Task: estimate the HSE06 result for LiCaGaN₂ (space group P2₁/c, No. 14).
Answer: computed maximum bandgap in the neighbourhood of the Fermi energy 3.517 eV and computed occupied-unoccupied gap 3.517 eV

Task: estimate the r²SCAN+D3(BJ) result for Br substituting for F in scheelite-type LiScF₄ (1 in 16).
Answer: computed maximum bandgap in the neighbourhood of the Fermi energy 4.883 eV and computed occupied-unoccupied gap 4.883 eV

Task: estimate the PBEsol result for AuCu₂I₂Br₂ (space group Cmm2, No. 35).
Answer: V/N 29 Å³ per atom

Q: What does r2SCAN give for Al₇RhNi₆Ag₂ (space group I4̄2m, No. 121) (remark: doubtful: it includes the strain energy of another functional's geometry)?
A: The mixing energy relative to Al₄Ni₃Ag and Rh₄Ni₃Ag in the P4̄m2 structure is -148.4 meV/atom.

Task: estimate the r2SCAN result for the ordered PbCdS₁.₅Te₀.₅(010) surface (space group Cm, No. 8) (4.1 Å film).
Answer: average nearest-neighbor distance ⟨dNN⟩ 2.548 angstrom, distance between the top and bottom atomic planes of the slab 3.412 angstrom and minimum interatomic distance 2.451 angstrom

Task: estimate the vdW-DF result for PbSiO3 (space group Pm-3m).
Answer: longitudinal sound speed in the polycrystalline material 6.130 km/s, shear sound speed (polycrystalline) 3.545 km/s and Debye temperature ΘD from the average sound velocity 526.9 K

Task: estimate the r²SCAN+rVV10 result for a neutral La-on-Ba antisite (site 2 of 2) in Ba₃LaSn₂O₉ (space group P3̄m1, No. 164) (30-atom cell, from the pure elements).
Answer: energy of formation -2.4 eV

Q: What does LDA give for the (010) surface of Zn2SeTe (space group Cm) (6.2 Å film)?
A: The VBM depth below vacuum is 5.6 eV.

Task: estimate the r2SCAN result for Ag₇Cu₃ (space group P4/mmm, No. 123).
Answer: near-Fermi-level density of states (DOS, window half-width ≈ 0.2 eV) 0.279 states/eV per atom

Q: What does r2SCAN give for a neutral Ti vacancy defect in TiPd₅Sb (space group P4/mmm, No. 123) (28-atom cell)?
A: The near-Fermi-level density of states (DOS, window half-width ≈ 0.4 eV) is 0.336 states/eV per atom.

Task: estimate the r²SCAN+D3(BJ) result for a free-standing 2D crystal of CdI2-type VBr₂ (space group P3̄m1, No. 164) (1 layer) (remark: not the ground state).
Answer: maximum local spin moment 2.722 μB

Task: estimate the PBEsol+U+SOC result for Cd₄MnS₄Se (space group I4̄, No. 82).
Answer: computed maximum bandgap in the neighbourhood of the Fermi energy 0.814 eV and computed occupied-unoccupied gap 0.814 eV